Simulation summary

When pyrite-type PtBi2 is calculated with r2SCAN, the bulk modulus is 93 GPa. When La3Ni6Si2 in Im-3m is calculated with r2SCAN, the bulk modulus is 101 GPa. When pyrite-type AuSb2 is calculated with r2SCAN, the bulk modulus is 81 GPa. When SrPbGeO4 in P212121, #19 is calculated with r2SCAN, the bulk modulus is 64 GPa. We ran r2SCAN on TiTaSi in Fddd, #70 and found that its bulk modulus is 190 GPa. We ran r2SCAN+rVV10 on L-SbOF in Pnma and found that its bulk modulus is 34 GPa. When Li2TiN2 in P-3m1, #164 is calculated with r2SCAN, the bulk modulus is 136 GPa. We ran r2SCAN on Ru5Ir in P-62m and found that its bulk modulus is 348 GPa.